First-principles data

Q: What does r2SCAN meta-GGA give for Ag2CdSiTe4 in I-42m, tetragonal (remark: without LO-TO splitting)?
A: The highest Γ-point phonon frequency is 346 1/cm.

Task: estimate the GGA-PBEsol result for LaAg2Ga2 in I4/mmm, tetragonal (remark: without LO-TO splitting).
Answer: highest Γ-point phonon frequency 226 1/cm